formula	system	functional	remark	smallest adsorbate–substrate Mo–Mo separation [Å]	nearest-neighbor distance from the molecule's N to surface Mo [Å]	height of the precursor's Mo relative to the undisturbed layer's topmost non-H atom [Å]	net molecular charge in the adsorbed state (Bader partitioning) [e]
bare Mo(110) surface	bis(tert-butylimido)bis(dimethylamido)molybdenum adsorbed on a full inhibitor layer of bis(dimethylamino)dimethylsilane (bound by SiMe2(NMe2)2 → SiC6H17N2* + ½ H2; 2.0 per nm²), less one molecule per cell,, 1.54 nm² cell	r2SCAN+rVV10	the inhibitors move aside, over an unknown barrier	3.02	2.04	-1.7	-0.74